At the r²SCAN level, Ti3O2(11-23) surface (R-3c) shows a vacuum work function of 3.6 eV.
At the r²SCAN level, gamma-BWO(110) surface (remark: perhaps lowered by a distortion) shows a surface energy σ of 0.7 J m-2.
At the r²SCAN level, spinel magnesium indium oxide (Fd-3m) shows a ΔEf of -2.1 eV atom⁻¹.
At the r²SCAN level, Zr3SnO8 (P1) (temperature: 300, grain: 20) shows a lattice thermal conductivity along the most conductive direction at room temperature (BTE, r2SCAN) of 7.17 W/m-K, a directionally averaged lattice thermal conductivity κl at room temperature for a monoisotopic composition (Peierls–Boltzmann equation, r2SCAN) of 6.61 W/m-K, a fractional four-phonon contribution to the inverse lifetime of heat-carrying phonons at room temperature from Boltzmann transport theory at the r2SCAN level of 3.7 %, a phonon MFP at 50% of cumulative κL at room temperature from the Boltzmann transport equation with r2SCAN of 32.7 nm, a lattice contribution to the thermal conductivity along a at room temperature (Boltzmann transport, r2SCAN functional) of 7.12 W/m-K and a b-axis lattice thermal conductivity at room temperature from the Boltzmann transport equation with r2SCAN of 6.51 W/m-K.
According to r²SCAN, cobalt metatitanate(0001) surface (R-3) has an ionization energy of 4.5 eV.
According to r²SCAN with independent particles and HSE06's gap, SrCaCd2O4 (R-3m) has an Abbe number (νd) of 24.4, a polarization-dependent absorption edge shift of 0.10 eV, a high-frequency dielectric constant ε∞ in the independent-particle approximation of 4.02, a theoretical maximum solar cell efficiency for a film 500 nm thick of 0.4 % and a linear absorption coefficient at a wavelength of 589 nm of 0.00 per μm.
According to HSE06, PdCrF6 (P-1) (remark: without scattering by spins) has an a-axis lattice thermal conductivity at room temperature (BTE, HSE06) of 9.17 W/m-K, a κL along b at room temperature (BTE, HSE06) of 7.47 W/m-K, a κL,c (300 K, BTE, HSE06) of 11.09 W/m-K, an orientation-averaged phonon thermal conductivity at room temperature excluding phonon-isotope scattering (BTE with the HSE06 hybrid functional) of 9.41 W/m-K and a highest principal lattice thermal conductivity at room temperature from the Peierls–Boltzmann equation with the HSE06 hybrid functional of 11.86 W/m-K.
According to AMSET (on r²SCAN's bands), zircon-type scandium arsenate (I41/amd) (wavelength: 193, thickness: 1000, diameter: 30, bias: 2, gap: G0W0, bands: semilocal) has a photodiode electron mobility μn of 60.7 cm2/V·s and a photodiode hole mobility μh of 6.4 cm2/V·s.
At the r²SCAN level, La3Mn4Sn4 (Immm) shows a ΔEf of -0.6 eV atom⁻¹.
At the HSE06 level, TaSbO4 (Pnna) shows a computed band gap of 4.2 eV. In the lab, TaSbO4 (phase not stated) shows a band gap of 3.7 eV (powder).
At the Meep, on r²SCAN with the gap of HSE06 level, Fe2TiO5 (C2/c) shows a contrast of the reticle's dense line/space pattern of 99.4 % and a mask's best-focus shift between two pitches of 6.3 nm.
At the an independent-particle absorption spectrum (r²SCAN, shifted to HSE06's gap) level, hetaerolite (zinc manganite) shows an Abbe number (νd) of 15.5, a static birefringence Δn (IPA) of 0.246, an index of refraction n(λ → ∞) at the independent-particle level of 2.14, a high-frequency dielectric constant ε∞ in the independent-particle approximation of 4.58, a theoretical maximum solar cell efficiency for a film 50 nm thick of 1.9 % and a computed absorption onset relative to the band gap of 0.09 eV. Experimentally, it has a refractive index of 2.14 (hetaerolite, at 589 nm, along c).
At the r²SCAN level, B2 ScZn (Pm-3m) shows a magnetization M of 0.0 Bohr magnetons per atom.
According to HSE06, Zn5SeS4 (I-4m2) has a computed minimum direct energy gap of 3.05 eV.
At the r²SCAN's bands fitted to HSE06's (with spin-orbit coupling) level, Sr3ThSe7 (Imm2) shows a band gap used in the calculation (HSE06 with spin-orbit coupling) of 1.37 eV.
At the r²SCAN level, Na2LiUO4 (I4/mmm) shows a density of 5.69 g/cm³, a ΔE vs. competing phases of 23 meV atom⁻¹ and a cohesive energy per atom of 5.25 eV atom⁻¹.